With DFT-r2SCAN, we obtain for hexagonal TiHf8 [#191] a density of electronic states g(E) within roughly 0.4 eV on either side of the Fermi level of 0.886 states/eV per atom.